When ordered AlP0.5Sb0.5 in No. 160 ((0001)-plane biaxial strain: -1%) is calculated with DFT (PBE), the frequency of the lowest Γ-point optical mode (negative values denote imaginary frequencies) is 73.66 cm^-1.
We ran PET-MAD-S 1.6 (machine-learned potential) on β-MoGe2 in I4/mmm (+1% biaxial strain in the (001) plane) and found that its frequency of the lowest Γ-point optical mode (negative values denote imaginary frequencies) is 174.5 cm^-1.